First-principles data

- layered hexagonal GaN alloyed with B (8.33% of the cation sublattice), flat layers imposed, on a wurtzite-phase (0001) template at -1% epitaxial strain, single quasirandom Ga44B4N48 supercell: HSE06 on r2SCAN+rVV10 geometries (remark: this method missed its lab check) theoretical energy gap (counting any defect levels) 3.62 eV
- orthorhombic LaAlO3 (space group Imma): DFT-LDA (remark: this method missed its lab check) theoretical energy gap 3.73 eV [experiment: LaAlO3 (perovskite, R-3c): band gap = 5.6 eV]
- wurtzite AlN with 12.5% Ca and 12.5% Si on the cation sublattice, 0 GPa, Al36Ca6Si6N48 quasirandom supercell, single configuration: HSE06 on r2SCAN+rVV10 geometries (remark: this method missed its lab check) theoretical energy gap (counting any defect levels) 3.77 eV
- wurtzite GaN alloyed with Er at 41.7% of the cation sites, 0 GPa, Ga28Er20N48 quasirandom supercell, single configuration: HSE06 hybrid DFT (remark: this method missed its lab check; 4f levels left out) theoretical energy gap (counting any defect levels) 2.94 eV
- aluminum and vanadium co-doped tetragonal-phase HfO2 (P42/nmc), at 6.25% and 6.25% of cation sites, respectively, 0 GPa, Hf28Al2V2O64 quasirandom supercell, single configuration: HSE06 hybrid DFT (remark: not checked against measurements; the tetragonal cell is distorted, and is tetragonal only on average) theoretical energy gap (counting any defect levels) 4.16 eV
- TiO2 in the rutile structure with Nd on 2 of the Ti sites and 1 O site left vacant in 16 formula units, most stable configuration found, fully relaxed cell, P1 symmetry: DFT-LDA (remark: not checked against measurements; the rutile cell is partly reconstructed; the rutile cell can't hold a distortion that may lower it; 4f levels left out) theoretical energy gap 2.14 eV
- antipolar orthorhombic Pbca ZrO2 with an antimony cation fraction of 18.8% and a compensating oxygen-vacancy concentration of 4.69% of O sites, 0 GPa, Zr26Sb6O61 quasirandom supercell, single configuration: DFT (PBEsol) (remark: not checked against measurements; a more distorted form of the stress-free antipolar phase is lower) theoretical energy gap (counting any defect levels) 1.79 eV
- antimony-doped tetragonal HfO2 (space group P42/nmc) with Sb on 18.8% of its cation sites and compensating vacancies on 4.69% of its O sites, 0 GPa, Hf26Sb6O61 quasirandom supercell, single configuration: r2SCAN+rVV10 (remark: not checked against measurements; the tetragonal cell is distorted, and is tetragonal only on average) theoretical energy gap (counting any defect levels) 3.54 eV
- zinc blende AlN with Ca on 8.33% of the cation sites and Si on 8.33% of the cation sites, stress-free, one quasi-random Al40Ca4Si4N48 cell: DFT (PBEsol) (remark: the same calculation in HSE06 missed its lab check) theoretical energy gap (counting any defect levels) 2.15 eV
- perovskite cell of 8 SrTiO3 units with 3 of its titanium atoms replaced by tin, SG P1, 1 SQS cell, unstressed: DD-PBE0 on r2SCAN+rVV10 geometries (remark: not checked against measurements) theoretical energy gap 3.90 eV
- polar o-HfO2 with 18.8% of the cations replaced by Al and 4.69% of the O sites left vacant as compensation, 0 GPa, Hf26Al6O61 quasirandom supercell, single configuration: HSE06 on r2SCAN+rVV10 geometries (remark: not checked against measurements; the polar phase is strongly distorted) theoretical energy gap (counting any defect levels) 5.53 eV
- polar orthorhombic (Pca21) ZrO2 with Fe on 12.5% of the cation sites and compensating vacancies on 3.12% of the O sites, stress-free, one quasi-random Zr28Fe4O62 cell: HSE06 on r2SCAN+rVV10 geometries (remark: not checked against measurements) theoretical energy gap (counting any defect levels) 3.60 eV
- rutile TiO2 with 2 Ti replaced by Sc and 2 interstitial lithium in a supercell of 8 formula units, most stable configuration found, fully relaxed cell, C2 symmetry: DFT (PBEsol) (remark: not checked against measurements) theoretical energy gap 2.50 eV
- wurtzite AlN with Dy on 25% of the cation sites, stress-free, one quasi-random Al36Dy12N48 cell: r2SCAN meta-GGA (remark: the same calculation in HSE06 missed its lab check; 4f levels left out) theoretical energy gap (counting any defect levels) 3.38 eV
- antipolar orthorhombic Pbca HfO2 with a manganese cation fraction of 9.38% and a compensating oxygen-vacancy concentration of 4.69% of O sites, 0 GPa, Hf29Mn3O61 quasirandom supercell, single configuration: r2SCAN+rVV10 (remark: not checked against measurements) theoretical energy gap (counting any defect levels) 2.08 eV
- monoclinic (P21/c) ZrO2 with La on 6.25% of the cation sites, Ga on 6.25% of the cation sites and compensating vacancies on 3.12% of the O sites, stress-free, one quasi-random Zr28La2Ga2O62 cell: HSE06 hybrid DFT (remark: not checked against measurements) theoretical energy gap (counting any defect levels) 5.40 eV
- B1-phase Al0.67Sc0.33N with Ge occupying 6.25% of the cation sites and 2.08% of the cation sites vacant for charge compensation, 0 GPa, Al28Sc16Ge3N48 quasirandom supercell, single configuration: DFT (PBEsol) (remark: the same calculation in HSE06 missed its lab check) theoretical energy gap (counting any defect levels) 1.28 eV
- the 180° domain wall on (100) in polar orthorhombic (Pca21) ZrO2, with the tetragonal pattern reversed and the polar layers in register, at -1% biaxial strain across the polar axis: HSE06 on r2SCAN+rVV10 geometries (remark: not checked against measurements) theoretical energy gap (of a single domain, on the supercell's k-mesh) 5.52 eV, theoretical energy gap (with the walls, on the supercell's k-mesh) 5.31 eV, valence band maximum relative to that of a single domain 0.10 eV, CBM relative to the single-domain CBM -0.10 eV
- rutile-phase TiO2, coherent (111) epilayer on SnO2 substrate, SG Cc: DFT (PBEsol) (remark: not checked against measurements) theoretical energy gap 2.26 eV
- wurtzite GaN alloyed with Sc at 8.33% of the cation sites, (0001) film under +3% biaxial strain, one quasirandom Ga44Sc4N48 supercell, lowest of the unconstrained polarization-reversal paths found, 48 f.u. reversed: HSE06 on r2SCAN+rVV10 geometries theoretical energy gap (at the transition state) 2.82 eV
- La–Ce co-doped polar o-phase HfO2 (Pca2_1) with La on 6.25% and Ce on 3.12% of cation sites, compensated by vacancies on 1.56% of O sites, 0 GPa, Hf29La2CeO63 quasirandom supercell, single configuration: HSE06 on r2SCAN+rVV10 geometries (remark: not checked against measurements) theoretical energy gap (counting any defect levels) 3.98 eV
- monoclinic HfO2, space group P21/c, doped with lutetium (6.25% of cation sites) and containing 1.56% compensating oxygen vacancies, εxx = εyy = 0% referred to the polar phase's (001) plane, this phase's own lowest-energy orientation, one SQS realization, Hf30Lu2O63: HSE06 on r2SCAN+rVV10 geometries (remark: not checked against measurements) theoretical energy gap (counting any defect levels) 5.21 eV
- wurtzite GaN with Dy on 8.33% of the cation sites, stress-free, one quasi-random Ga44Dy4N48 cell: HSE06 on r2SCAN+rVV10 geometries (remark: this method missed its lab check; 4f levels left out) theoretical energy gap (counting any defect levels) 3.21 eV
- antiparallel bilayer of MoSe2 in AbA CbC stacking, stacking notation starts at the bottom, capitals mark anions: rev-vdW-DF2 (remark: not checked against measurements) theoretical energy gap 1.25 eV